Task: estimate the HSE06 on r2SCAN+rVV10 geometries result for monolayer boron phosphide on a polar monolayer of CuInP2Se6 (2×2 on 1×1 cells, the polar layer strained to fit, the polar layer's dipole towards boron phosphide, which lies on its side with the Cu) (remark: not checked against measurements).
Answer: valence band offset (boron phosphide's edge minus the polar layer's) 0.469 eV, valence band edge of boron phosphide relative to the vacuum below the polar layer -5.931 eV, conduction band offset (boron phosphide's edge minus the polar layer's) -0.276 eV and conduction band edge of boron phosphide relative to the vacuum below the polar layer -4.629 eV